First-principles data

We ran r²SCAN+rVV10 on La$_{8}$SnSb$_{5}$ (I$\bar{4}$) and found that its mean Bader basin volume (La) is 25.7 Å³, its mean Bader basin volume (Sn) is 41.9 Å³ and its mean Bader basin volume (Sb) is 41.6 Å³.